First-principles data

We ran DD-r2SCAN on Fe at an interstitial site (Fe_i) in beta-Si3N4 [P63/m, hexagonal] (total spin moment of 3 μB in the -1 charge state and 2 μB in the -2 charge state, with a metastable structure in the -1 charge state) (remark: a lower electronic state was found; such values missed their lab check) and found that its FWHM at 0 K of the luminescence from electron capture by a centre of charge -1 is 0.51 eV. When As substituting for O (As_O) in baddeleyite-type HfO2 (3-fold Hf-coordinated O site, mean distance 2.08 Å, total magnetic moment 0 μB for q = +3 and 1 μB for q = +2, metastable configuration for q = +3) is calculated with HSE06 (remark: it has rearranged away from the named sites; one charge is never the lowest (negative U); the host also self-traps holes; such values missed their lab check), the emission FWHM at 0 K for hole capture in charge state +2 is 0.40 eV.